1. BaPdSiGe2 (I4mm), (100) surface, 4.5 Å film: DFT (LDA) electronic density of states near the Fermi level (within about 0.2 eV) 0.653 states/eV per atom
2. NaBC (P63/mmc), Sr-on-Na substitution, Sr doping level: 12.5%: DFT-HSE06 (remark: doubtful) calculated max. energy gap near E_F 1.050 eV, total spin moment per cell 0.444 μ_B, largest atomic spin magnetic moment 0.035 μ_B
3. Fr3OI (P63/mmc): LDA (VWN) (remark: doubtful) harmonic average of the effective mass of holes over crystal directions 1.568 m_e
4. Cd2SSe (P-1), Br-on-S substitution (site 1 of 2), substitution level 1/9: WC (remark: doubtful: it includes the strain energy of another functional's geometry) energy of substitution -0.66 eV
5. FrNa2AsS4 (I-42m), (100) facet, 3.6 Å thick layer: DFT-PBEsol ionization energy 5.40 eV
6. tantalum disilicide (TaSi2) (P3112), Co-on-Ta substitution, substitution level 1/9: DFT-r2SCAN unit-cell edge length a 4.726 Å, c 6.561 Å, average bond length at the dopant site (10 nearest neighbors) 2.644 Å, relative change in volume per atom -1.886 %
7. TiNb5 (Cmmm), (100) surface, 4.6 Å film: DFT-HSE06 E_vac − E_F 4.45 eV
8. Sr2Au2Bi, (110) film, about 14 Å thick (on the ordered crystal's own axes), with Ca for the outermost Sr: DFT-PBEsol mean NN distance 2.949 Å, thickness d from the bottommost to the topmost atom 11.35 Å, distance from a substituent to the closest unsubstituted atom of the slab 2.904 Å